Calculated properties

[r2SCAN on HSE06 geometries] monoclinic HfO2 (P21/c), Lu on Hf's site next to a vacancy of O, charge 0, spin 1/2, on the O site with 3 Hf at a mean 2.08 Å, about C1 symmetry, nucleus: Hf with 7 O at 2.04 to 2.25 Å, 3.38 Å from the atom with the most spin: integrated spin magnetization in the atom's Voronoi volume = 0.006 electrons
[r2SCAN on HSE06 geometries] 4H-carborundum (P6₃mc), point defect S(C), 4H polytype, charge +1, spin 1/2, on the hexagonal site of C, about Cs symmetry, nucleus: C with 4 Si at 1.88 to 1.89 Å, 3.56 Å from the atom with the most spin, mean of 2 alike: integrated spin magnetization in the atom's Voronoi volume = 0.004 electrons